- FeNiRh [I4mm, #107]: r2SCAN d ln μ/d ln V of the magnetic moment μ 0.43, K 205 GPa
- Sc2MnZn3 [P63/mmc]: r2SCAN scandium site moment -0.27 μB, manganese site moment 3.69 μB